Within r2SCAN, Sn<sub>2</sub>Pb<sub>6</sub>Se<sub>6</sub>TeS in Imm2 is found to have a density of 7.446 g/cm3, a mean nearest-neighbour (NN) spacing of 2.972 Å, a lattice parameter a of 8.720 Å, a lattice parameter b of 8.723 Å, a unit-cell edge length c of 12.40 Å and a mean bond length between the Pb site and its 6 nearest neighbours of 3.101 Å. CuAgPO3 in Pc was studied in PBEsol, where its shear modulus (VRH average) equals 18.67 GPa, its polycrystalline Young's modulus (Hill) equals 47.36 GPa, its Poisson's ratio (Hill) equals 0.268, its v<sub>L</sub> (polycrystal) equals 3.541 km s⁻¹ and its transverse elastic wave velocity in the polycrystal equals 1.993 km s⁻¹. PbZnS<sub>2</sub> in I-42d was studied in HSE06 (remark: doubtful: it relaxed to a cell whose proportions differ from the given one's by over 8%), where its calculated E<sub>gap</sub> equals 1.94 eV. Within SCAN0, BaHfSe3 in Amm2 is found to have a calculated E<sub>gap</sub> of 1.77 eV. Sn<sub>3</sub>SeTe<sub>2</sub> in I4/mmm was studied in PBEsol, where its average volume per atom equals 29.5 Å3/atom. CaMoO<sub>4</sub> in P4/nbm was studied in MS-PBEl (remark: doubtful: it includes the strain energy of another functional's geometry), where its ΔH<sub>f</sub> equals -2.44 eV atom⁻¹. In experiments on CaMoO4 (I41/a), the formation enthalpy is -1541.4 kJ/mol, or -2.6626 eV/atom (single crystal, 298 K). CrRuP in Pnma was studied in r2SCAN (remark: doubtful: the gap is so narrow that the bands may be crossed or inverted), where its calculated E<sub>gap</sub> equals 0.10 eV. Within SevenNet-l3i5 (machine-learned potential), Sc<sub>2</sub>MnCuGe<sub>4</sub> in Amm2 is found to have a bulk modulus B of 89 GPa. Within PBEsol, Ag<sub>3</sub>Al<sub>4</sub> in R-3m (remark: doubtful: the k-mesh, or the interpolation on it, may be too coarse) is found to have a density of states within about 0.2 eV of the Fermi energy of 0.337 states/eV per atom. Within PBEsol, TaAu<sub>6</sub>Sb in P4/mmm (in the unit cell of TaPd<sub>6</sub>Sb) is found to have a density of states within about 0.2 eV of the Fermi energy of 0.618 states/eV per atom, a shear modulus (VRH average) of 41.76 GPa, a polycrystalline Young's modulus (Hill) of 120.3 GPa, an elastic tensor component C<sub>11</sub> of 380.3 GPa, an elastic tensor component C<sub>12</sub> of 324.9 GPa and an elastic tensor component C<sub>13</sub> of 309.2 GPa. Within HSE06, Na<sub>2</sub>H<sub>4</sub>InO<sub>4</sub>I in P4/nmm is found to have a conduction-band effective mass of 0.39 m₀. Within rev-vdW-DF2, B<sub>4</sub>N<sub>2</sub>PSb in Cm (-1% biaxial strain parallel to (100)) is found to have an average volume per atom of 11.3 Å3/atom.